Calculated properties

r²SCAN run on Pu2Ir3Zn (No. 166) finished: magnetic moment = 0.00 μB/atom
r²SCAN run on LaMg2P2 (No. 164) (remark: metallic, and in good metals electrons carry most of the heat) finished: bulk over shear modulus = 1.50, longitudinal sound speed = 6.10 km/s, transverse sound speed = 3.62 km/s, mean sound speed = 4.01 km/s, Debye temperature = 424 K, minimum lattice thermal conductivity = 0.94 W/(m K)
r²SCAN run on CrFe3Ir4 (I4/mmm) finished: elastic constant (C11) = 354 GPa, elastic constant (C12) = 139 GPa, elastic constant (C13) = 209 GPa, elastic constant (C33) = 342 GPa, elastic constant (C44) = 177 GPa, elastic constant (C66) = 178 GPa
r²SCAN+rVV10 run on Ca2ZnBiSb (No. 59) finished: formation energy = -0.86 eV/atom
r²SCAN run on V2MoCr (No. 166) finished: states at the Fermi level = 0.77 per eV per atom
r²SCAN shifted to the HSE06 gap run on KRu(SO4)2 (C2/m) finished: refractive index at long wavelengths = 1.75, electronic permittivity = 3.05, refractive index at 589 nm = 1.79, birefringence at long wavelengths = 0.120, birefringence at 589 nm = 0.171, onset of direct absorption at 1 per μm = 2.82 eV
r²SCAN+rVV10 shifted to the HSE06 gap run on BaGeS3 (No. 12) finished: refractive index at long wavelengths = 2.27, electronic permittivity = 5.14, refractive index at 589 nm = 2.37, birefringence at long wavelengths = 0.141, birefringence at 589 nm = 0.162, Abbe number = 17
r²SCAN run on Ruddlesden-Popper SrGd2Al2O7 finished: Curie Weiss temperature = -13 K
r²SCAN+rVV10 run on C16H18N4Na2O12V2 (No. 2) finished: electron density of states mass = 2.9 m_e, effective density of conduction states at 300 K = 1.2e+20 per cm³, distance to the next conduction band = 0.41 eV, hole mass = 1.4 m_e, hole density of states mass = 5.8 m_e, effective density of valence states at 300 K = 3.5e+20 per cm³
r²SCAN run on Mn2PtAl (No. 119) finished: absorption of a small sphere in water (400 to 700 nm) = 12 μm²/μm³, absorption of a small sphere in water (700 to 1350 nm) = 3.8 μm²/μm³
r²SCAN run on CaRh2Sn4 (No. 62) finished: resistivity times mean free path along worst axis = 65.3 ×10⁻¹⁶ Ω m²
r²SCAN run on Rb4CeO4 (P-1) finished: electrons per atom (filled shells, Rb 4p) = 5.9, band centre from the valence band top (filled shells, Rb 4p) = -10.42 eV, electrons per atom (filled shells, Ce 5d) = 1.8, band centre from the valence band top (filled shells, Ce 5d) = -1.72 eV, electrons per atom (filled shells, Ce 4f) = 0.9, band centre from the valence band top (filled shells, Ce 4f) = -1.12 eV